Computed values

clean C54-type TiSi$_{2}$(001) in comparison with amorphous SiO$_{2}$ at a surface OH concentration of 4.1 per nm², initial uptake of tricarbonyl(trimethylenemethane)ruthenium after the inhibitor aniline (100 Pa; a full layer wherever it stays), precursor at 10 Pa
functional: transition-state theory on rev-vdW-DF2//r2SCAN+rVV10 (no better than guessing on published processes)
remark: this method missed its lab check on sticking probabilities; first steps on ideal surfaces, not a film's selectivity; one patch of a glass that a learned potential made; the reference surface relaxed to a lower form; the slab has a lower form; this approach missed its lab check on selectivity; uptake on TiSi2(001) is rough
lg of the uptake rate on TiSi$_{2}$(001) relative to that on SiO$_{2}$, at 150 °C: -41.6